Simulation summary

At the r2SCAN ΔSCF on r2SCAN+rVV10 geometries level, a surface Si atom (bonded to F and Si, and to O and Ru of the adsorbate; 0.8 Å below the adsorbate-free surface's top heavy atom) beside reacted RuO4 (split into O2Ru (on Si) and 2 × O (on Si)) on Si(100)-(2×1), with one F on each dimer atom (coverage 0.85 per nm²) (remark: its lab check passed, but had no case like this; other products may be lower) shows a Si 2p3/2 BE (vs. E_vac of the adsorbate-free surface, one-point calibration to experiment) of 107.56 eV, a ΔBE(Si 2p3/2) vs. the substrate peak of 2.01 eV, an initial-state part of BE(Si 2p3/2) − BE(substrate Si 2p3/2) of 1.24 eV and a final-state contribution to the Si 2p3/2 core-level shift relative to the substrate peak of 0.77 eV.

According to transition-state theory with Eckart tunneling on PW6B95-D3(BJ)//ωB97X-D3(BJ), the bimolecular oxidative-addition reaction between Mo(C6H6)(CO)2(g) and CH4(g) producing MoH(C6H6)(CH3)(CO)2(g) (remark: the same calculation in ωB97M-V missed its lab check on rates; part of the path wasn't followed, so the barrier may be higher; may be far slower at low pressure) has a log10(k∞/cm³ molecule⁻¹ s⁻¹) at 100 °C of -19.0, a log10(k∞/cm³ molecule⁻¹ s⁻¹) at 200 °C of -17.7, a log10(k∞/cm³ molecule⁻¹ s⁻¹) at 300 °C of -16.8 and a log10(k∞/cm³ molecule⁻¹ s⁻¹) at 400 °C of -16.1.

At the r2SCAN+rVV10 level, the band of the antisymmetric C-H stretch of CH3 bonded to N (the higher in wavenumber of 2 such; one mode per cell) at the reacting site after the step SiMe3(NMe2) → SiMe3* + NMe2* on bare α-quartz SiO2(0001), closed by siloxane bridges (1.4 nm² cell) (remark: not checked against measurements; the product may have lower forms) shows a per-cell infrared absorption intensity for light polarized normal to the surface of 0.8 km/mol.

At the DD-PBE0 on HSE06 geometries level, the complex formed by a substitutional nitrogen impurity at the oxygen site and a substitutional titanium impurity at the zirconium site in monoclinic ZrO2 (charge 0, spin 1/2, on the O site with 3 Zr at a mean 2.09 Å, about C1 symmetry, nucleus: O with 3 Zr at 2.03 to 2.18 Å, 2.82 Å from the atom with the most spin) (remark: this charge is never the stable one; the sign means little, as η is near 1) shows an eQV_zz/h at the ¹⁷O nucleus of -0.78 MHz.

At the HSE06 ΔSCF level, a Si atom (bonded to 3 N at 1.73 to 1.77 Å and 1 Si at 2.63 Å; 1.3 Å from the defect's centre; 3.3 Å into the amorphous Si3N4 from the interface at the N face (000-1) of GaN) at an N vacancy (charge -1; 4.0 Å into the amorphous Si3N4 from the interface at the N face (000-1) of GaN) in a stack of Si3N4 on polar-face GaN (remark: atoms' shifts narrowly missed their lab check; one small model of the interface; a bond of the stack has broken; the frozen core made Si's shifts 12% too large in test molecules) shows a ΔBE(Si 2p) vs. the interior mean of defect-free amorphous Si3N4 of -1.63 eV.

According to optB88-vdW//rev-vdW-DF2, the reaction H2O* → OH* + H* on Ir(211) precovered with 9.1 O per nm² (1.09 nm² cell) (remark: the same calculation in rev-vdW-DF2 missed its lab check on clean surfaces' barriers; the layer has a lower arrangement that the search missed; the search may have missed a lower arrangement of the layer) has an Ea from the adsorbed reactant of 1.40 eV, an ETS − E(gas-phase reactant) of 0.38 eV and a TS energy shift, covered minus clean surface, gas-referenced of 0.46 eV.

According to r2SCAN+rVV10, the reaction Al-N + H2 → Al-H + H-N of one molecule with one Al-N bond in amorphous Al3O3N network (at one 1.92 Å bond picked for a low transition state, with the attacked Al bonded to 1 O and 3 N, and the leaving N to 4 Al at angles of 101°, 106° and 133° to the bond, with the molecule beside it, before it reacts) (remark: a learned potential made the glass) has a leaving-group distance d(Al–N_lg) at the attacked Al of 1.93 angstrom, a distance between the attacked Al and the attacking H of the molecule of 3.13 angstrom, a H–H separation between the attacking and transferring atoms of the molecule of 0.74 angstrom and a distance between the leaving N and the transferred H of 2.73 angstrom.

According to r2SCAN on r2SCAN+rVV10 geometries, the adsorbed product of the step H2 → H* + H* (H2 dissociates at a bond to H) on pristine cobalt (0001) substrate (surface coverage 1.19 nm⁻²) (remark: the product may have lower forms) has a work function after adsorption of 4.99 eV.